Simulation summary

NaAlH4 in Cmcm was studied in MS1, where its E_f equals -0.25 eV/atom. Measurements on NaAlH4 (I41/a) find a formation enthalpy of -27 kcal/mol (298 K).